Computed values

formula	system	theory	remark	C_Q(²H) [MHz]	EFG asymmetry parameter η
amorphous Ga-Zn oxide (Ga:Zn = 2:1)	H atom (of a hydroxyl; nearest O at 0.974 and 2.15 Å; its O has Ga at 1.94 Å (which has 4 O), Zn at 2.11 Å (4 O), Zn at 2.14 Å (4 O)) at interstitial H (charge +1; as a hydroxyl; nearest metals Ga at 2.4 Å, Zn at 2.5 Å, Zn at 2.6 Å, Ga at 2.8 Å and Ga at 3.1 Å)	LAK on r2SCAN geometries	such values missed their lab check, which had only other elements; a learned potential made the glass	0.274	0.01